- KS2AtO8 in C2/m, No. 12: r2SCAN shifted to the HSE06 gap refractive index at 589 nm (nearly perpendicular to the bc plane) 1.56, refractive index at 589 nm (along b) 1.85, refractive index at 589 nm (at 6° from c) 1.90
- U2O(PO4)2 in Cmce, No. 64: r2SCAN+U mean electron mass 30.00 electron masses
- ScZnGaSi in Pmmm, No. 47: r²SCAN mean Bader basin volume (Sc) 10.7 Å³, mean Bader basin volume (Zn) 15.3 Å³, mean Bader basin volume (Ga) 17.6 Å³, mean Bader basin volume (Si) 20.4 Å³
- WMoRuRh in Pmmm: r²SCAN states at Fermi level with spin-orbit coupling 0.69 per eV per atom